Hf2SiN (space group Immm, no. 71)
functional: PET-OMat-S (machine-learned potential)
remark: without LO-TO splitting
highest-frequency Γ mode without LO–TO splitting: 549 1/cm

Ta2Si (ditantalum silicide) (space group I4/mcm, no. 140), ε_[100] = +2.4%, uniaxial
functional: HSE06 hybrid DFT
remark: without LO-TO splitting
highest-frequency Γ mode without LO–TO splitting: 447 1/cm

hexagonal diamond Sn (space group P63/mmc)
functional: GFN1-xTB (tight binding)
remark: without LO-TO splitting
highest-frequency Γ mode without LO–TO splitting: 224 1/cm
expt.: Sn (β-Sn, I41/amd): highest zone-centre phonon = 132.5 cm⁻¹ (Γ5 mode, neutron scattering)

MoPt2-type VPt2, -2.25% biaxial (010) strain at constant perpendicular cell length
functional: HSEsol
remark: without LO-TO splitting
highest-frequency Γ mode without LO–TO splitting: 272 1/cm

cubic titanium carbide, ε_[110] = +1%, uniaxial
functional: HSE06 hybrid DFT
remark: without LO-TO splitting
highest-frequency Γ mode without LO–TO splitting: 530 1/cm

SrPbNb2O8 (space group C2/m, no. 12)
functional: SevenNet-0 (machine-learned potential)
remark: without LO-TO splitting
highest-frequency Γ mode without LO–TO splitting: 884 1/cm

TaSe2 (tantalum diselenide) (space group R-3m, no. 166)
functional: optB88-vdW
remark: without LO-TO splitting
highest-frequency Γ mode without LO–TO splitting: 256 1/cm

TaNb3V4Al4 (space group Pmm2, no. 25), +1% equibiaxial strain in (001)
functional: r2SCAN meta-GGA
remark: without LO-TO splitting
highest-frequency Γ mode without LO–TO splitting: 509 1/cm

MgCdSSe (space group P3m1, no. 156), -1% equibiaxial strain in (0001)
functional: DFT (PBEsol)
remark: without LO-TO splitting
highest-frequency Γ mode without LO–TO splitting: 319 1/cm

GaAl3Sb4 (space group P-4m2, no. 115)
functional: DFT (PBEsol)
remark: without LO-TO splitting
highest-frequency Γ mode without LO–TO splitting: 334 1/cm

Nb5Ni (space group Cmmm), -2% biaxial strain in the (001) plane
functional: MACE-MPA-0 (machine-learned potential)
remark: without LO-TO splitting
highest-frequency Γ mode without LO–TO splitting: 220 1/cm

Cd3Zn2Se3STe (space group Cm, no. 8), ε_[010] = +2%, uniaxial
functional: CHGNet 0.3.0+D3(BJ) (machine-learned potential)
remark: without LO-TO splitting
highest-frequency Γ mode without LO–TO splitting: 238 1/cm